First-principles data

At the HSE06-D3(BJ)//r2SCAN+rVV10 level, the etch step (*O)SiF3 + PF3(g) → *OPF2 + SiF4(g) (PF3 breaking the last Si-O back bond; once the site has reacted with 2 HF) on α-cristobalite SiO2(101) at a single-silanol coverage of 4.9 groups/nm² (simulation box with 1.63 nm² in-plane area) shows a calculated band gap of the thin slab before the reaction step, including surface states of 7.74 eV, a slab HOMO energy vs. vacuum before the reaction step of -9.18 eV, a pre-reaction lowest unoccupied energy level of the slab with respect to vacuum of -1.44 eV, a calculated HOMO–LUMO gap of the thin slab after the step (including surface states, any gaseous product removed) of 6.84 eV, a vacuum-referenced energy of the slab's highest occupied state after reaction and desorption of any volatile product of -8.18 eV and a bottom of the slab's unoccupied states relative to vacuum at the end of the step, with any evolved gas removed of -1.34 eV.
According to r2SCAN+rVV10, the etch step (*Si)Ge(OH)3 + HF(g) → *SiH + GeF(OH)3(g) (HF breaking the last Ge-Si back bond) on Si(111), with one H on each top Si atom (1.15 nm² cell) (remark: its k-points omit Γ, so the gap may be too wide) has a calculated band gap of the thin slab before the reaction step, including surface states of 1.43 eV, a calculated energy gap Eg of the thin slab with its surface states at the transition state of 1.43 eV and a calculated HOMO–LUMO gap of the thin slab after the step (including surface states, any gaseous product removed) of 1.43 eV.
At the HSE06-D3(BJ)//r2SCAN+rVV10 level, the etch step (*N)2(*NH)Si(NH2) + HF(g) + NH3(g) → (*N)2(*NH)SiF + NH3(g) + NH3(g) (HF replacing NH2, with NH3 as the proton's relay) on a-Si3N4 with 4.3 NH2/nm² and 4.3 NH/nm² (initial d(Si-N) = 1.71, 1.71, 1.81, 1.85 Å at the reacting Si, 1.71 Å bond broken, cell area 1.16 nm²) (remark: one patch of a glass that a learned potential made; one site of one small amorphous model; the surface is metastable, as it has a lower form) shows a calculated band gap of the thin slab before the reaction step, including surface states of 4.34 eV, a slab HOMO energy vs. vacuum before the reaction step of -5.17 eV and a pre-reaction lowest unoccupied energy level of the slab with respect to vacuum of -0.83 eV.